Au3Cd5 in I4/mcm
functional: r²SCAN
spectral width of the hyperbolic region: 0.00 eV
C*: 1
color coordinate L*: 92
redness (a*): 0.00
b*: 1
smallest principal plasma frequency ħω_p: 5.24 eV

CoPS in P213
functional: r²SCAN
magnetic moment per atom: 0.00 μB per atom

orthorhombic perovskite potassium cadmium fluoride
functional: r2SCAN with independent particles and HSE06's gap, where absorption reaches 1 per μm
remark: 1.46 eV above the gap
optical absorption edge taken at α = 1 μm⁻¹: 6.88 eV

SrAl2P2 in P63/mmc, No. 194
functional: r2SCAN+rVV10, averaged at 300 K
average hole effective mass: 0.24 m0